Simulation summary

SrCoGe2O6 [C2/c, no. 15]
functional: r²SCAN+U
Vzz at the Sr nucleus: 7.44 ×10²¹ V/m²
η of the EFG at Sr: 0.12
Sr quadrupolar coupling constant CQ (absolute value): 54.9 MHz
highest pure quadrupole resonance frequency of strontium: 9.13 MHz
Vzz at the Co nucleus: 9.73 ×10²¹ V/m²
η of the EFG at Co: 0.31

Zr8VSn2 [Immm]
functional: r²SCAN
Vzz at the V nucleus: 5.30 ×10²¹ V/m²
η of the EFG at V: 0.90
V quadrupolar coupling constant CQ (absolute value): 6.66 MHz
highest pure quadrupole resonance frequency of vanadium: 1.30 MHz
Vzz at the Sn nucleus: 4.77 ×10²¹ V/m²
η of the EFG at Sn: 0.59